Simulation summary

(010) ThK₄O₄ surface (#12), thickness t = 7.5 Å by HSE06 hybrid DFT -> calculated band gap 2.25 eV